Computed values

- Bi2Ag2PbCa (space group Cm): WC (remark: doubtful: it includes the strain energy of another functional's geometry) formation energy referenced to the P63mc phases of CaAgBi and PbAgBi 5.413 meV atom⁻¹